{"compound": "calcium monosilicide", "space_group": "Cmcm, no. 63", "system": "Vac_Ca–C_i center, in a hole beside the vacant site", "method": "RPBE", "remark": "not checked against measurements", "formation energy relative to that of another arrangement of the same pair [eV]": -0.46, "defect formation energy relative to the lowest-energy C site at the Ca-rich limit where a native defect becomes spontaneous [eV]": 3.10, "defect formation energy relative to the lowest-energy C site at the Si-rich limit where a native defect becomes spontaneous [eV]": 0.15, "relative formation energy of C (most stable site = 0) at chemical potentials midway between the two limits [eV]": 1.26}